Within DFT (PBEsol), monoclinic La1 Na1 Sr2 Te4 in P2/m, #10 is found to have an enthalpy of formation of -1.5 eV/atom. tetragonal Al2 In1 La1 Si1 in I4mm, #107 was studied in PET-OMat-S (machine-learned potential) (remark: doubtful: it relaxed to a cell whose proportions differ from the given one's by over 8%), where its enthalpy of formation equals -0.3 eV/atom. Within DFT (r2SCAN), LaYNi8Ge2 in Immm is found to have an enthalpy of formation of -0.5 eV/atom. Within DFT (r2SCAN), monoclinic Cr1 Fe3 V4 in C2, #5 is found to have an enthalpy of formation of 0.1 eV/atom. tetragonal ordered BeZn0.5Cd0.5Se2 in I-4, #82 was studied in DFT (PBEsol), where its enthalpy of formation equals -0.7 eV/atom. Within hybrid DFT (HSE06), rhombohedral ordered In0.4Sc0.4Al0.2N in R3m, #160 is found to have an enthalpy of formation of -0.9 eV/atom. Ba2SrRuSe6 in I4/m was studied in DFT (r2SCAN), where its enthalpy of formation equals -1.3 eV/atom. hexagonal Ni1 P1 Ta1 in P63/mmc, #194 was studied in DFT (LDA), where its enthalpy of formation equals -0.8 eV/atom. Within DFT (PBEsol), TiMoCN in P4mm is found to have an enthalpy of formation of -0.8 eV/atom. rhombohedral ordered HfSi1.5Ge2.5 in R3m, #160 was studied in DFT (PBEsol), where its enthalpy of formation equals 0.3 eV/atom. monoclinic Hg1 Pb1 Sn2 Te4 in P2/m, #10 was studied in vdW-DF3-opt1, where its enthalpy of formation equals -0.2 eV/atom. Within SCAN, orthorhombic ordered CdSe0.5Te0.5 in Pmmn, #59 (remark: doubtful: it includes the strain energy of another functional's geometry) is found to have an enthalpy of formation of -0.4 eV/atom.